First-principles data

Compound  Space group  System  Method  Remark  Result  measured
ZrPtSi2  Pmma  neutral Pt vacancy, 32-atom cell  PBE  -  density of states within about 0.4 eV of the Fermi level 0.498 states/eV per atom  -
RuNiGe2 (ruthenium nickel germanide)  Pmn21  -  PBE  -  calculated band gap 0.00 eV  -
InGaS2 (indium gallium sulfide)  P63mc  ultrathin sheet, 2 layers thick  optB88-vdW  doubtful  ionization potential 6.34 eV  -
(11-20)-oriented InBP2 surface  P3m1  t_film = 3.7 Å  PBEsol  -  electron affinity 4.56 eV  -
HgAlInSe4 (mercury aluminum indium selenide)  C2  -  PW91  -  volume 29.0 Å³ per atom  -
rocksalt lead telluride  Fm-3m  -  LAK  doubtful: it includes the strain energy of another functional's geometry  formation energy -0.44 eV per atom  formation enthalpy = -70.8 kJ/mol (altaite, 298.15 K)
magnesite (magnesium carbonate)  -  neutral vacant Mg site (Va(Mg)), calculated in a cell of 40 atoms  r2SCAN  -  calculated widest gap near the Fermi level 5.605 eV; calculated gap between filled and empty levels 0.000 eV  -
CsKGeF6  P3m1  -  PBEsol  -  elastic Debye temperature 194.5 K  -